Computed values

At the DFT-r2SCAN level, a Ga atom (bonded to 5 O at 1.86 to 2.02 Å) in gallium zinc oxide (amorphous, 5 Ga per 1 Zn) (quenched, defect-free, sample ID 7) (remark: such values missed their lab check; a learned potential made the glass) shows a gallium-71 quadrupolar coupling C_Q of 9.3 MHz and a quadrupolar asymmetry of 0.78.